Formula	Symmetry	Case	Theory	Density of states within about 0.2 eV of the Fermi level [states/eV per atom]	Spin polarisation near the Fermi level [%]	Largest spin moment on one atom [μB]
CoFe3Mn	I4mm	at the lattice parameters of MnFe3Pt	r2SCAN	0.804	-67.58	3.638